Formula & System & Theory & Remark & Apparent activation barrier, referenced to the gas-phase reactant [eV] \\
\hline
reaction Ru(dmpd)2* → Ru(dmpd)* + dmpd* on Ru(0001) precovered with 7.5 O per nm² & 1.59 nm² cell, dmpd: 2,4-dimethylpentadienyl & optB88-vdW//rev-vdW-DF2 & the same calculation in rev-vdW-DF2 missed its lab check on clean surfaces' barriers; the barrier may be far too high, as the path may not begin at the reactant's lowest pose; any barrier to entering the layer is left out; DFT didn't follow the whole path; the saddle is mainly another motion than the bond's breaking & -0.33 \\
the reaction SiH4* → SiH3* + H* on Mo(321) precovered with 5.4 Si per nm² & 1.11 nm² cell & r2SCAN+rVV10//rev-vdW-DF2 & the same calculation in rev-vdW-DF2 missed its lab check on clean surfaces' barriers & -1.76 \\